Ga$_2$O$_3$ in the amorphous state, O atom (of those within 4 Å) whose 1s level changes most at an O vacancy holding two H (charge 0); HSE06 ΔSCF on r2SCAN geometries (remark: not checked against measurements; a learned potential made the glass); mean shift in O 1s core-electron binding energy (ΔCEBE) across 8 sites, measured from the oxygen average in the defect-free film: -0.23 eV; O 1s core-level shift (CLS) from the mean O 1s BE of the defect-free film, minimum across 8 sites: -0.97 eV; XPS binding-energy shift of O 1s from the oxygen average in the defect-free film (highest value among 8 sites): 0.97 eV; 1σ scatter in ΔE$_B$(O 1s) over 8 sites: 0.64 eV
amorphous ternary oxide containing indium and gallium in a mole ratio of 1 to 5, Ga atom (bonded to 4 O; 3.34 Å from the defect) at an O vacancy holding one H (charge +1; as H on metal; the missing O was bonded to 1 In and 2 Ga; nearest metals Ga at 1.7 Å, Ga at 1.8 Å, In at 2.6 Å, Ga at 3.3 Å and In at 3.7 Å); HSE06 on r2SCAN geometries (remark: such values missed their lab check; a learned potential made the glass); gallium-71 quadrupolar coupling C_Q: -16.0 MHz
H-saturated Si(100)-2×1 (two H per dimer, one on each Si), reaction Si-H* + InCp → Si-In* + CpH (ligand exchange on a hydrogen-ended surface), cell area 1.18 nm²; r2SCAN+rVV10; change in outward electric dipole moment per cell on forming the activated complex from the unreacted surface: 0.08 e Å; Hirshfeld partial charge of the reacting Si at the TS: -0.02 e; Hirshfeld partial charge of the reacting H at the TS: -0.01 e; Hirshfeld partial charge of the reacting In at the TS: 0.32 e; outward dipole of the supercell after the reaction and removal of any gaseous by-product, minus that of the pre-reaction surface: 0.17 e Å
α-aluminum oxide, tantalum replacing aluminum, 0 charge state, S = 1, near-C3 symmetry; r2SCAN on HSE06 geometries; summed spin population Σρ(Al): 0.07 electrons; summed spin population Σρ(O): 0.53 electrons; summed spin population Σρ(Ta): 1.40 electrons
β-Si$_3$N$_4$(10-10) covered with NH$_2$ (4.5 nm⁻²) and NH (4.5 nm⁻²), gain peak (mostly the N-H stretch of weakly hydrogen-bonded NH bonded to two Si; the 3rd highest in wavenumber of 3 such) in the infrared difference spectrum (after less before, reacting groups only, field normal to the surface, 20 cm-1 line width) of the step N-H* + HfCl4 → N-HfCl3* + HCl, 1.3 nm² surface cell; r2SCAN+rVV10 (remark: not checked against measurements; the product may have lower forms); IR intensity increase ΔI per cell, as one line of the same peak height: 40 km/mol
Si-site S at the symmetric tilt grain boundary with (114) boundary plane and [1-10] tilt axis in C11b WSi$_2$, 1 solute atom per 0.82 nm²; RPBE (remark: not checked against measurements); minimum segregation energy over all sites, relative to a substitutional site in bulk WSi$_2$ (negative if bound): -1.39 eV
4H-SiC (P63mc) with a substitutional Zn concentration of 1.3×10²¹/cm³ (2.78% of C lattice sites), periodically repeated neutral dopants, h site coordinated by 4 Si, r2SCAN lattice constants of the pristine host, site symmetry 3m, no SOC; TASK on r2SCAN geometries (remark: not checked against measurements; another form is close in energy, and other methods may prefer it); calculated mean energy of the second-lowest minority-spin impurity band in the gap above the valence band edge: 1.69 eV; calculated lowest energy of the second-lowest minority-spin intragap impurity band above the VB edge: 1.43 eV; calculated E$_{max}$ of the second-lowest minority-spin gap-state band above the VB edge: 2.45 eV; occupation of the second-lowest minority-spin in-gap impurity band: 80 %; localization on Zn of the next-to-lowest minority-spin impurity band in the gap: 30 %; projection of the second-lowest minority-spin in-gap impurity band onto the atoms adjacent to Zn: 30 %
amorphous ternary oxide containing gallium and zinc in a mole ratio of 2 to 1, Ga atom (neighbours O at 1.81, 1.82 and 1.86 Å; H at 1.67 Å; nearest metal Ga at 3.12 Å; 1.67 Å from the defect) at an O vacancy holding two H (charge 0; as two H on metals; the missing O was bonded to 3 Ga; nearest metals Ga at 1.8 Å, Ga at 2.1 Å, Ga at 2.2 Å, Zn at 3.4 Å and Ga at 3.5 Å); LAK on r2SCAN geometries (remark: such values missed their lab check; a learned potential made the glass); gallium-71 quadrupolar coupling C_Q: 20.8 MHz; η$_Q$: 0.34
thermal ALD of Ir on Ir(111) using sequential pulses of Ir(hfac)(CO)$_2$, HI and H$_2$, doses: 10 Pa for 2 s then 100 Pa for 10 s then 100 Pa for 10 s, with 5 s purges, hfac: hexafluoroacetylacetonate; a mean-field microkinetic model on optB88-vdW//rev-vdW-DF2 (worse than guessing on published processes) (remark: this model missed its lab check; the model has no sink for the precursor's carbon, so any that stays limits growth; no growth of Ir, with solid C favoured; that may be false, as this functional puts deposition too far uphill); net Ir loading per cycle at T = 100 °C: 0.00 atoms/nm²
baddeleyite (zirconium dioxide), complex formed by titanium replacing zirconium and silicon replacing zirconium, charge -1, spin 1/2, about C1 symmetry, nucleus: Ti with 7 O at 2.01 to 2.37 Å and 1 Si at 2.84 Å, part of the defect and with the most spin; DD-PBE0 on HSE06 geometries (remark: transition-metal guests' couplings missed their lab check; much of the isotropic part may be the PAW potential's error; the orbital term is left out, and may be large); isotropic part of the ⁴⁷Ti hyperfine tensor: 43.7 MHz
titanium disilicide (space group Fddd), F randomly substituted for Si, defect-to-lattice-site ratio 6.2:100, corresponding to 9% of the silicon positions; r2SCAN on PBEsol geometries (remark: many defects may have changed form on relaxing); approx. Ti share of PDOS(E$_F$): 81 %; approx. Si share of PDOS(E$_F$): 17 %; approx. F share of PDOS(E$_F$): 2 %
reaction Ti(CH3)(Cp)* → Ti(Cp)* + CH3* on Si/Ti-terminated Ti5Si3(0001); harmonic transition-state theory on optB88-vdW//rev-vdW-DF2 (remark: the same calculation in rev-vdW-DF2 missed its lab check on barriers; the program warned about an electronic state); log10 k$_{fwd}$ (s⁻¹) at 200 °C: 6.4; log10 k$_{fwd}$ (s⁻¹) at 300 °C: 7.6; log10 k$_{fwd}$ (s⁻¹) at 400 °C: 8.5; log10 of the reverse rate constant in s⁻¹ at 300 °C, per site at unit coverages: 0.5
I loss from TaI$_5$* to give TaI$_4$* and I* on the Si-terminated (10-12) facet of TaSi$_2$ already carrying 13.8 H adatoms per nm², supercell area of 1.53 nm²; harmonic transition-state theory on rev-vdW-DF2 (remark: this method missed its lab check on clean surfaces' barriers; the surface itself rearranges; the layer rearranges into a higher form than its reference, and a lower one may exist; may be too fast, as any rise to the separated fragments isn't counted); log10 k$_{fwd}$ (s⁻¹) at 200 °C: 2.4; log10 k$_{fwd}$ (s⁻¹) at 300 °C: 4.1; log10 k$_{fwd}$ (s⁻¹) at 400 °C: 5.2; decadic logarithm of the reactive sticking coefficient at 300 °C in the absence of blocking by the layer: -2.9
thermal-mode ALD Mo on Mo(111) (precursor: MoF$_6$, co-reactant: B$_2$H$_6$), doses: 10 Pa for 2 s then 100 Pa for 10 s, with 5 s purges; a mean-field microkinetic model on r2SCAN+rVV10//rev-vdW-DF2 (worse than guessing on published processes) (remark: this model missed its lab check; saturation is unsure, as dense layers rebuild the surface; etching; that may be false, as this functional puts deposition too far uphill); net Mo loading per cycle at T = 200 °C: -3.2 atoms/nm²; net Mo loading per cycle at T = 300 °C: -3.6 atoms/nm²; net Mo loading per cycle at T = 400 °C: -2.8 atoms/nm²
three-step RhCl3/SiHCl3/H2 thermal ALD process for RhSi on Si-terminated RhSi(011) (MnP type, b < a < c setting), doses: 10 Pa for 2 s then 100 Pa for 10 s then 100 Pa for 10 s, with 5 s purges; a mean-field microkinetic model on optB88-vdW//rev-vdW-DF2 (worse than guessing on published processes) (remark: this model missed its lab check; growth from the precursor alone may be false; saturation is unsure, as dense layers rebuild the surface; unlimited, CVD-like growth from an endless supply of gas, off the film's composition); net Si loading per cycle at T = 200 °C: 0.0090 atoms/nm²
Ta$_5$N$_6$ (tantalum nitride) (space group P6$_3$/mcm), O bound to the Ta vacancy, lowest-energy Ta site, O coordinated by 2 Ta and 4 N; r2SCAN (remark: the real crystal is probably full of vacancies, unlike this ideal one); net Bader charge of oxygen: -1.04 e; Bader atomic volume of oxygen: 10.4 Å³
GaAs:Hf (F-43m, N_Hf = 6.9×10²⁰ cm⁻³, 3.12% of Ga sites), neutral dopants arranged periodically, fixed undoped r2SCAN cell, without spin-orbit interaction; r2SCAN (remark: not checked against measurements; dopant states pin the Fermi level, so the carrier count is an estimate); total moment μ$_{tot}$ per dopant: 0.93 μ_B; Hf magnetic moment: 0.41 μ_B; magnetization on the sites adjacent to Hf: -0.03 μ_B
amorphous GeSe, reaction Ge-Se + H2O → Ge-OH + H-Se of one molecule with one Ge-Se bond, at one 2.37 Å bond picked as typical, with the attacked Ge bonded to 2 Se and 2 Ge, and the leaving Se to 2 Ge at an angle of 107° to the bond; r2SCAN+rVV10 (remark: barely checked against measurements; a learned potential made the glass; probably about 0.2 eV too low, to judge by coupled cluster on molecules; the highest of 2 saddles); relative TS energy ΔE$_{TS}$ (w.r.t. the gas-phase reactant and guest-free glass): 1.47 eV
α-gallium(III) nitride, complex formed by boron replacing gallium and aluminum replacing gallium, charge +1, spin 1/2, about Cs symmetry, nucleus: B with 3 N at 1.53 Å, part of the defect, 2.77 Å from the atom with the most spin; HSE06 (remark: in a test radical the isotropic part was over 25% off the all-electron value); isotropic ¹¹B hyperfine coupling constant: 0.03 MHz; A$_{dip}$(¹¹B) (A∥ = A$_{iso}$ + 2A_dip): 0.68 MHz
reaction Rh(MeCp)(chd)* → Rh(cyclo[C(CH2)CHCHCHCH])(chd)* + H* on Rh(211) precovered with 7.9 O per nm², 1.78 nm² cell, chd: 1,3-cyclohexadiene; rev-vdW-DF2 (remark: this method missed its lab check on clean surfaces' barriers; the layer rearranges into a higher form than its reference, and a lower one may exist; it binds differently on the clean surface); change in apparent activation energy relative to the clean surface, both measured from the gas phase: 2.04 eV
Fe (space group Im-3m), in tension along [110], other stresses relaxed; PBEsol; bond length d of the most stretched Fe–Fe pair at a tensile strain of 12.5%: 2.589 Å
m-hafnia, complex formed by fluorine at an interstitial site and sulfur replacing oxygen, ground-state structure at each charge state q; DD-r2SCAN (remark: not checked against measurements); relaxation volume of the defect with charge -1, electron chemical potential at the VBM: 9.1 Å³; relaxation volume (charge state -1, electron reservoir at the CBM): 7.8 Å³; dE_f/dε_∥ ((001) biaxial strain, tension positive, charge state -1, E$_F$ = E$_{VBM}$): -224 meV/%; ∂E$_{form}$/∂ε for [100] uniaxial loading with free lateral relaxation, tensile strain positive, charge -1, Fermi energy at the VBM: -61 meV/%
orthorhombic perovskite PZO (space group Pbam), copper at an interstitial site; HSE06 (remark: a lower state may be missing; the carriers may be the host's own; this method missed its lab check on levels); ZPL energy for electron capture by the +2 charge state: 2.42 eV; relaxation energy for electron capture in charge state +2: 1.58 eV; average vibrational quantum for electron capture by a centre of charge +2: 51 meV; lower bound on the Huang–Rhys factor S for electron capture in charge state +2: 30.9; classical barrier height E$_b$ for radiationless electron capture at defect charge +2: 0.11 eV; emission maximum assuming radiative electron capture by a center of charge +2: 0.84 eV
rhombohedral bismuth(III) telluride, sodium at an interstitial site; DD-RSH-CAM (remark: a lower state may be missing; this method missed its lab check); most positive thermodynamically stable charge state: 1 e; lower limit of the stable charge states: 0.00 e